Calculated properties

* clean Y$_2$O$_3$(111) surface of the bixbyite phase, reaction Y(CH3COO)3* + 3 H* (on O) → Y vacancy holding 3 H + Y(CH3COO)3(g) at a top Y atom (originally bonded to 5 O), 1.94 nm² cell: r2SCAN+rVV10 (remark: not checked against measurements; a state may be metastable) energy to desorb the etch product 6.68 eV
* sphalerite zinc selenide, aluminum–hydrogen defect pair ($\mathrm{Al_{Zn}}$–$\mathrm{H_{i}}$), charge 0, atom: Se with 1 Al at 2.44 Å and 3 Zn at 2.46 to 2.48 Å, 2.4 Å from the defect: r²SCAN ground-state Bader charge of Se -1.02 e, Se Bader charge variation ΔQ with respect to the perfect lattice -0.22 e
* monoclinic zirconia (P2$_1$/c), technetium at the zirconium position, charge -3, spin 1, about C1 symmetry, nucleus: Zr with 7 O at 2.13 to 2.30 Å and 1 Tc at 2.71 Å, 2.71 Å from the atom with the most spin: r2SCAN on HSE06 geometries (remark: not checked against measurements; this charge is never the stable one; the ground state is unsure) C$_Q$(⁹¹Zr) 26.3 MHz
* gaseous Si(OH)2(OEt)2, name: diethoxydihydroxysilane: binary-encounter-Bethe (BEB) theory on Hartree-Fock orbitals with an ωB97M-V threshold (remark: this method missed its lab check) maximum total EI cross section 18.8 Å²
* O at an interstitial site in amorphous In-Zn oxide (In:Zn = 5:1 at. ratio), at a site where it rests at charge 0 as a peroxide ion, with O bonded to Zn at 1.95 Å, In at 2.36 Å, and O bonded to Zn at 2.12 Å, In at 2.15 Å, Fermi level at the conduction band minimum, against ½O2: DD-PBE0 (remark: a learned potential made the glass; not checked against measurements, and a related check on crystals missed; one site in one model; includes a lasting rearrangement of the glass) formation energy at charge -2 -0.98 eV
* unpassivated (110) face of rutile-structured GeO$_2$, ordered monolayer of the carboxylic acid C11H5F17O2 (R-COOH → RCOO* + H*, R = 1H,1H,2H,2H-perfluorodecyl, H* on a surface anion), 2.24 molecules per nm², 2 per cell: optB88-vdW on rev-vdW-DF2 geometries (remark: not checked against measurements; sensitive to the slab's thickness) energy change per molecule on reaction of the gas with the uncoated surface (negative if energy is released) -3.24 eV
* hexagonal gallium nitride, iron–indium defect pair ($\mathrm{Fe_{Ga}}$–$\mathrm{In_{Ga}}$), charge +1, spin 2, about Cs symmetry, nucleus: Ga with 4 N at 1.93 to 1.99 Å, 3.16 Å from the atom with the most spin, mean of 2 alike: HSE (remark: the isotropic part lacks core polarization) gallium-69 hyperfine parameter along the principal axis of weakest coupling 13.8 MHz, gallium-69 hyperfine parameter along the principal axis of second-strongest coupling 14.6 MHz, principal value of A(⁶⁹Ga) with the greatest magnitude 16.7 MHz
* gallium zinc oxide (amorphous, 1 Ga per 1 Zn), O atom (bonded to 1 Ga and 2 Zn at 1.81 to 2.02 Å), defect-free, quenched sample 3: HSE06 on r2SCAN geometries (remark: such values missed their lab check; a learned potential made the glass) electric quadrupole coupling constant C_Q of the O-17 nucleus 3.49 MHz
* monoclinic hafnium oxide, zirconium–zirconium defect pair ($\mathrm{Zr_{Hf}}$–$\mathrm{Zr_{Hf}}$), charge 0, atom: O with 2 Zr at 2.15 to 2.25 Å and 2 Hf at 2.16 to 2.23 Å, 2.2 Å from the defect: r²SCAN ground-state Bader charge of O -1.36 e, O Bader charge variation ΔQ with respect to the perfect lattice -0.01 e
* Al (Fm-3m), Be migration by the vacancy mechanism, on Al's site, paired with a vacancy of Al: PBEsol on r2SCAN geometries (remark: the same calculation in r2SCAN missed its lab check on differences between solutes) intrinsic diffusion activation energy (equilibrium vacancies) 1.23 eV, Q at fixed vacancy concentration 0.54 eV
* substitutional Al on an In site with added F near the amorphous HfO$_2$/amorphous In$_2$O$_3$ interface, 0.3 Å into the amorphous In2O3 from interface 1: HSE (remark: one site in one model; the glass itself may hold the carrier; the passivant doesn't stay bonded at the defect; its depth differs with its charge; this method missed its lab check) thermodynamic charge-state transition energy (0/-1) measured from the valence band top of amorphous In$_2$O$_3$ 0.99 eV
* Si(100)-2×1 surface with one OH and one H per dimer and all OH groups aligned on one side of the row, reaction O-H* + O-InMe2* → (O)2InMe* + CH4 (later ligand exchange; following O-H* + InMe3 → O-InMe2* + CH4; the grafted In is bonded to one O and one OH of the surface), 1.18 nm² cell: transition-state theory on HSE06-D3(BJ)//r2SCAN+rVV10 (remark: r2SCAN+rVV10 missed its lab check on barriers) base-10 logarithm of the rate constant in s⁻¹ for crossing the activation barrier at 100 °C -1.6, base-10 logarithm of the rate constant in s⁻¹ for crossing the activation barrier at 200 °C 1.3, base-10 logarithm of the rate constant in s⁻¹ for crossing the activation barrier at 300 °C 3.3, base-10 logarithm of the rate constant in s⁻¹ for crossing the activation barrier at 400 °C 4.7